FeCo2Ga4 (I4/mmm); DFT-PBEsol; magnetic moment 0.04 μ_B/atom